Calculated properties

La2Zn3Al6 (P31m), Hf_La, 1 in 6 / rev-vdW-DF2 / N(E) within ~0.4 eV of EF: 0.268 states/eV per atom